Calculated properties

According to r²SCAN, cubic perovskite SrCrO3 [Pm-3m] has a mean absorption of a small sphere in water from 700 to 1350 nm of 8.9 μm² per μm³ and a mean absorption of a small sphere in water from 400 to 700 nm of 11.6 μm² per μm³.
At the r²SCAN level, orthorhombic Mo4BeC2 [Cmcm, #63] shows a mean absorption of a small sphere in water from 700 to 1350 nm of 4.0 μm² per μm³ and a mean absorption of a small sphere in water from 400 to 700 nm of 12.4 μm² per μm³.